DFT results

[ωB97M-V/C-PCM//B3LYP-D4] Si–O bond cleavage in Si(OH)2F-OSi(OH)3 (SiO2 cluster model) by HF with acetic acid in aqueous solution, microsolvated by 3 additional H2O, c(preassociated etchant) = 1 mol/L, associative path (remark: this method missed its lab check): relative Gibbs energy of the pre-reactive complex (25 °C, separated reactants as zero) = 19.3 kJ mol⁻¹, free energy of the Si–F bond-forming transition state TS1 relative to the isolated reactants at 25 °C = 36.7 kJ mol⁻¹, free-energy difference at 25 °C (first intermediate, an adduct, minus separated reactants) = 24.2 kJ mol⁻¹, ΔG‡ of TS2 (2 H transfers) measured from the separated reactants at 25 °C = 38.6 kJ mol⁻¹, Gibbs free energy of the second intermediate (adduct) relative to the separated reactants at 25 °C = 29.6 kJ mol⁻¹, ΔG(TS3, Si–O cleavage) vs. separated reactants at 25 °C = 36.9 kJ mol⁻¹
[DFT (LDA)] wurtzite-type AlN with zinc substituted on 8.33% and silicon on 8.33% of the cation sites, (0001) film, biaxial strain ε = -3%, one Al40Zn4Si4N48 quasirandom cell, no domain walls (remark: not checked against measurements): piezoelectric stress coefficient e33 = 1.04 C/m2, piezoelectric stress coefficient e31 = -0.82 C/m2, piezoelectric stress coefficient e15 = -0.58 C/m2, effective piezoelectric stress coefficient e31,f of a clamped film = -1.09 C/m2
[r2SCAN+SOC] Nb4CoP in P4/mcc, r2SCAN structure: ρ₀λ product along a (constant mean free path approximation) = 23.2 ×10⁻¹⁶ Ω m², ρλ along the c axis at constant λ = 19.3 ×10⁻¹⁶ Ω m², product of bulk resistivity and electron mean free path ρ0λ (constant λ, conductivity averaged over directions) = 21.7 ×10⁻¹⁶ Ω m²
[rev-vdW-DF2] AlH2(CH3)* dissociation into AlH2* and CH3* on the Al/Ir-terminated IrAl(110) surface (remark: this method missed its lab check; the barrier may be far too high, as the path may not begin at the reactant's lowest pose): ETS − E(gas-phase reactant) = -2.42 eV
[LAK] oxygen vacancy in TiN(001)/a-ZrO2/TiN(001) stack with 5.2 extra O atoms per nm², in the a-ZrO2 dielectric, 6.0 Å from the terminating plane of the electrode at interface 1, first shell of 3 Zr, density per area 8.6×10¹³ cm⁻² (remark: one site in one model; the defect moves or rebonds away from this site; includes another atom's leaving its site; includes a wider rearrangement of the stack; a lone defect's would differ; not checked against measurements): defect formation energy at the electrode Fermi level, referenced to O2 molecules = 4.02 eV, energy change for transferring the O from this site into the electrode in place of an inner N, which shifts towards or into the interface (negative when favourable) = 4.06 eV, O scavenging energy, site to pre-existing electrode N vacancy (negative if favorable) = -0.59 eV, ΔE_seg of O from this site to the nearer interface (negative = favourable) = 3.04 eV
[HSE06 on r2SCAN geometries] amorphous mixed oxide of indium, gallium and zinc in the atomic proportions 1:1:4, O atom (bonded to 2 In and 2 Zn at 2.02 to 2.30 Å), no defects, quench #2 (remark: such values missed their lab check; a learned potential made the glass; the sign means little, as η is near 1): ¹⁷O NMR quadrupolar coupling parameter C_Q = 3.31 MHz
[RPBE//r2SCAN+rVV10] bare C54-TiSi2(001), reaction Ru(acac)2(CO)2 → Ru(acac)(CO)2* + acac* (with further changes of bonds; Ru(acac)2(CO)2 = bis(acetylacetonato)dicarbonylruthenium), 1.57 nm² cell (remark: r2SCAN+rVV10 missed its lab check on barriers; a higher saddle may lie on the way; a lower, reacted state exists; crowded by its periodic images; includes a rearrangement of the surface; its electronic state is in doubt; other bonds change too; the adsorbed molecule has a nearly broken bond; the slab has a lower form): activation barrier from the adsorbed state = 0.58 eV
[DFT-r2SCAN] amorphous mixed oxide of indium, gallium and zinc in the atomic proportions 1:3:2, O atom (neighbours Ga at 1.85 Å (which has 4 O), Ga at 1.87 Å (4 O), Zn at 2.14 Å (3 O), Zn at 2.31 Å (4 O); 2.53 Å from the defect) at an O vacancy (charge 0; the missing O was bonded to 1 Ga and 3 Zn; nearest metals Zn at 1.4 Å, Ga at 1.6 Å, Zn at 2.0 Å, Zn at 2.0 Å and Ga at 3.1 Å) (remark: not checked against measurements; a learned potential made the glass; with the core hole its sign may differ): initial-state ΔBE(O 1s) vs. the O mean in the defect-free film = 0.61 eV, initial-state ΔBE(O 1s) vs. the same atom without the defect = 0.55 eV
[a collision-limit estimate on ωB97M(2)//PBE0-D3(BJ)] gas-phase reaction InMe2(O2CH) → InMe2 + O2CH (remark: not checked against measurements): log10 of the upper-bound first-order rate constant (s⁻¹) in the high-pressure limit at 200 °C = -31.4, log10 of the upper-bound first-order rate constant (s⁻¹) in the high-pressure limit at 300 °C = -22.5, log10 of the upper-bound first-order rate constant (s⁻¹) in the high-pressure limit at 400 °C = -16.3
[LAK on r2SCAN geometries] Ge (Fd-3m) doped with 1.56 at.% substitutional As (6.8×10²⁰ cm⁻³), periodic dopants in the neutral charge state, undoped r2SCAN lattice vectors, spin-orbit effects omitted, bottom of the conduction band taken at L (remark: not checked against measurements): ΔE_VBM (doped minus undoped, host cores aligned) = -0.060 eV, unfolded spectral weight of the valence band maximum = 99 %, As contribution to the valence band maximum = 1.3 %, host-core-aligned shift of the conduction band minimum (CBM) with doping = -0.088 eV, Bloch spectral weight of the CB edge = 97 %, As contribution to the conduction band minimum = 2.3 %
[LDA + Landauer transport] Mn_Ni substitution at the Σ3 (112)[1-10] STGB in CsCl-type NiAl, with 1.24 solute atoms per square nanometre (remark: the same calculation in r2SCAN missed its lab check on pure metals' clean boundaries; what a magnetic solute adds depends strongly on the functional; may not be converged): impurity-induced excess boundary resistance (resistance × area) = 0.167 fΩ m², specific resistance = 0.440 fΩ m², average reflection probability R = 31.7 %, Landauer–Büttiker conductance per unit area = 0.7193 ×10¹⁵ S/m²
[rev-vdW-DF2] single Cr atom on freestanding 1H-NbS2 monolayer with one S vacancy in the top S layer (remark: the same calculation in r2SCAN+rVV10 missed its lab check): adsorption energy at the most stable site, relative to the isolated atom (positive = bound) = 3.55 eV, transition-state energy for penetration relative to the free atom = -1.53 eV, lowest-energy-site energy with respect to bulk chromium = 0.79 eV, transition-state energy for passing through the sheet, relative to bulk Cr = 2.80 eV, energy of the most strongly bound site measured from the adatom state on the pristine sheet = 0.48 eV, energy at the through-sheet saddle point with respect to an adatom on the defect-free sheet = 2.49 eV